compound; space group; theory; remark; formation energy from the elements [eV/atom]
Ti-Ta-Sn compound Ti3TaSn2; #164; PET-MAD-S 1.6 (machine-learned potential); -; -0.33
Bi1 Ga2 P1; #122; DFT-HSE06; doubtful: it includes the strain energy of another functional's geometry; -0.22